Calculated properties

We ran r2SCAN (VASP) on Al on Ga's site at the extrinsic stacking fault on (111) in GaAs in F-43m (charge 0) (remark: not checked against measurements) and found that its segregation energy at the site closest to the fault plane (negative = bound) is -0.011 eV and its change in the fault energy per 1% of sites (of the Ga sites, estimated for a dilute random solution) is -0.3 mJ/m².